Computed values

With r²SCAN+SOC, we obtain for neutral Cl on the Os site in a sheet of OsO2Cl2 (20-atom cell, from the pure elements) (remark: doubtful) a formation energy E_f of 10.18 eV.
Calculations on Cd8S2O3SeTe2 (Pmm2, #25) with PBEsol yield a formation energy per atom of -0.60 eV per atom.